DFT results

SrAg3Ga2 (P6/mmm, no. 191), Pb substitutional on Ga (Pb(Ga)), 1 in 12 / r2SCAN / N(E) within ~0.4 eV of E_F 0.431 states/eV per atom
zirconium monosulfide (P4/nmm, no. 129) / HSE06 / N(E) within ~0.4 eV of E_F 0.464 states/eV per atom
BaEu2NiO5 (Immm, no. 71), Rb substitutional on Ba (Rb(Ba)), 1 in 4 / r2SCAN / N(E) within ~0.4 eV of E_F 0.511 states/eV per atom / spin polarisation near the Fermi level 98.54 % / total magnetic moment per cell 55 μB / maximum local spin moment 6.022 μB
V7Mo (R-3m, no. 166) / PBEsol / N(E) within ~0.4 eV of E_F 1.445 states/eV per atom
Pd2As3N (P21, no. 4) / PBEsol / N(E) within ~0.4 eV of E_F 0.293 states/eV per atom / mixing enthalpy with respect to Pa-3 PdN2 and Pa-3 PdAs2 219.9 meV per atom
Nb3WAl2C2 (P3m1, no. 156), Si substitutional on C (Si(C)) (next to 6 Nb), 1 in 8 / rev-vdW-DF2 / N(E) within ~0.4 eV of E_F 0.406 states/eV per atom
iridium, Ag at a substitutional site (Ag(Ir)), 1 in 27 / PBEsol / N(E) within ~0.4 eV of E_F 0.990 states/eV per atom
rocksalt hafnium(III) nitride, Li substitutional on Hf (Li(Hf)), 12.5% Li / MS-PBEl / N(E) within ~0.4 eV of E_F 0.208 states/eV per atom